formula  system  theory  remark  log10 uptake rate on Ru(0001) minus log10 uptake rate on SiOCH at 150 °C  log10 uptake rate on Ru(0001) minus log10 uptake rate on SiOCH at 350 °C
bare Ru(0001) vs. methylated a-SiO2 as a SiOCH model (2.8 nm⁻² Si-CH3, 1.4 nm⁻² OH)  initial uptake of (ethylcyclopentadienyl)(pyrrolyl)ruthenium after the inhibitor bis(dimethylamino)dimethylsilane (100 Pa; a layer with a one-molecule gap in each cell wherever it stays, which leaves SiOCH with none), under 10 Pa of precursor  transition-state theory on r2SCAN+rVV10 (no better than guessing on published processes)  this method missed its lab check on sticking probabilities; first steps on ideal surfaces, not a film's selectivity; one patch of a glass that a learned potential made; the slab may have a lower form; this approach missed its lab check on selectivity; uptake on Ru(0001) is rough  13.9  6.3